DFT-r2SCAN predicts that SrHfPtAu2 (C2/m) (no spin) has a volume of 22.8 Å³/atom.

DFT-PBEsol gives a NaSrNbVO6(113) slab (Fdd2, No. 43) (remark: perhaps lowered by a distortion) a surface energy of 1.06 J/m2.

DFT-r2SCAN predicts that ScRhB (P-62m) has a density of 6.82 g/cm³, an energy above competing phases of 171 meV/atom, a cohesive energy of 5.99 eV/atom and a states at Fermi level of 0.29 per eV per atom.

r2SCAN+rVV10 gives Nb5Te8 (P2/m) a largest atomic moment of 1.10 μB, a magnetisation of 0.00 T, a size of the spin polarisation at Fermi level of 0.00 % and a lead of parallel spins over the best other order of -18.7 meV per magnetic atom.